Simulation summary

rhombohedral tin silicide (SnSi$_5$) (#155)
functional: PET-OMat-S (machine-learned potential)
wavenumber of the lowest-lying optical phonon at the Brillouin zone centre (negative if imaginary): 68.09 cm⁻¹

monoclinic C$_{10}$H$_4$Br$_2$N$_4$S$_4$ (#14), under 3 GPa
functional: HSE06+D3(BJ)
wavenumber of the lowest-lying optical phonon at the Brillouin zone centre (negative if imaginary): 40.44 cm⁻¹